First-principles data

monoclinic HfO2 [P2_1/c], F–Y defect pair (F_O–Y_Hf), charge -1, spin 1/2, on the O site with 3 Hf at a mean 2.08 Å, about C1 symmetry
functional: r2SCAN on HSE06 geometries
sum of F atomic spin populations: 0.01 electrons
sum of Hf atomic spin populations: 0.64 electrons
sum of O atomic spin populations: 0.35 electrons
sum of Y atomic spin populations: 0.00 electrons